Compound  Symmetry  Case  Method  Remark  K0 [GPa]  measured
Sr2PtNi3  R-3m  -  r2SCAN meta-GGA  -  97  -
monoclinic Ba1 Ga2 Mg1 Sb4 Sr1  #8  -  SevenNet-l3i5 (machine-learned potential)  doubtful: it relaxed to a cell whose proportions differ from the given one's by over 8%  30  -
Nb  -  -  HISS  -  189  bulk modulus 169 GPa (298 K, isothermal, ultrasonic)
orthorhombic As2 Sr3  #71  -  PET-OMat-S (machine-learned potential)  -  24  -
tetragonal Ag3 Mn1 Ti4  #123  -  MACE-MPA-0 (machine-learned potential)  -  114  -
tetragonal La3 Rh1 S2  #139  -  DFT (PBEsol)  -  80  -
BeGePSb  Cc  -  DFT (PBEsol)  -  72  -
rhombohedral Al3 Co3 Si1  #166  -  DFT (PBEsol)  -  173  -
cubic B6 K1  #221  -  PET-MAD-S 1.6 (machine-learned potential)  -  111  -
trigonal Au1 Co6 In4 Pd1  #156  -  MACE-MPA-0 (machine-learned potential)  -  119  -
cubic Co2 Li1 Si1  #225  same cell size and shape as Co2FeSi  BEEF-vdW  -  114  -
GaAl4PAs4  Imm2  -  MACE-MPA-0 (machine-learned potential)  -  82  -